Simulation summary

crystal & system & method & remark & result \\
\hline
the gas-phase reaction SnCl4(SMe2) → SnCl4 + Me2S & - & a collision-limit estimate on ωB97M-V//PBE0-D3(BJ) & not checked against measurements; at the collision or kT/h limit & upper bound on log10(k∞/s⁻¹) at 300 °C 13.1 \\
m-HfO$_2$ & Au$_{i}$ defect, total spin moment of 1 μB in the +2 charge state and 0 μB in the +1 charge state & hybrid DFT (HSE06) & one charge is never the lowest (negative U); the host also self-traps holes; such energies were too low in their lab check & photon energy of vertical emission on hole capture at charge +1, if radiative 0.34 eV; vertical excitation energy from the VBM to the defect level, initial charge state +2 3.84 eV \\
Pca2_1 Hf$_{0.5}$Zr$_{0.5}$O$_2$:(Al,Si) with 12.5% Al and 6.25% Si on the cation sublattice and 3.12% charge-compensating V_O on the O sublattice & 0 GPa, Hf$_{13}$Zr$_{13}$Al$_4$Si$_2$O$_{62}$ quasirandom supercell, single configuration & DFT (r2SCAN) & not checked against measurements; the polar phase is strongly distorted; uncertain, as one strain is very soft & K$_{VRH}$ 158 GPa; polycrystalline shear modulus in the Hill approximation 53 GPa \\
gaseous c-Si6H12 & name: cyclohexasilane & r2SCAN-D4//ωB97X-D3(BJ) & this method's mean absolute error is over its lab check's limit & IP_vert 9.12 eV; adiabatic electron affinity 0.39 eV \\